We ran transition-state theory on rev-vdW-DF2//r²SCAN+rVV10 (no better than guessing on published processes) on the initial uptake of tetraisopropoxohafnium with no inhibitor on bare C54-TiSi2(001) versus amorphous SiO2 with 4.1 OH per nm² (precursor at 10 Pa) (remark: this method missed its lab check on sticking probabilities; first steps on ideal surfaces, not a film's selectivity; one patch of a glass that a learned potential made; the slab has a lower form; this approach missed its lab check on selectivity; uptake on TiSi2(001) may be too high) and found that its log₁₀(r(TiSi2(001))/r(SiO2)), T = 150 °C is 0.0, its log₁₀(r(TiSi2(001))/r(SiO2)), T = 250 °C is 0.0 and its log₁₀(r(TiSi2(001))/r(SiO2)), T = 350 °C is 0.2.